## hydroxylated wurtzite ZnO(0001), with 5.6 bridging OH per nm², surface Zn atom (bonded to 4 O; 1.4 Å below the adsorbate-free surface's top heavy atom) beside the adsorbed product of the step OH* + NH3 → NH2* + H2O, coverage 0.92 per nm²
r²SCAN ΔSCF on r²SCAN+rVV10 geometries results
remark: the slab has an unscreened polarization field; the slab's own field lowers the top's lines by roughly 0.2 eV against the substrate's; the product may have lower forms
binding energy offset of the zinc 2p3/2 photoemission peak from the substrate's own peak: 0.70 eV
Zn 2p3/2 XPS shift due to initial-state effects, measured from the substrate's own peak: 0.51 eV